Calculated properties

Formula & Space group & Method & Lowest optical phonon frequency at Γ (imaginary shown as negative) [cm-1] & Mean phonon thermal conductivity κph at a temperature of 300 K [W/(m·K)] & Orientation-averaged phonon thermal conductivity at 300 K for isotopically pure material [W/(m·K)] \\
\hline
orthorhombic LaSO & Cmce, orthorhombic & r2SCAN & 105.9 & 5.842 & 5.856 \\